First-principles data

formula  symmetry  theory  result
IrNbTaTi  F-43m, No. 216  HISS  density of states within about 0.2 eV of the Fermi energy 0.696 states/eV per atom; average band velocity magnitude at E<sub>F</sub> 4.015 10⁵ m/s
Cu<sub>4</sub>Ge<sub>2</sub>Zn  P4/mmm, No. 123  DFT (PBEsol)  density of states within about 0.2 eV of the Fermi energy 0.258 states/eV per atom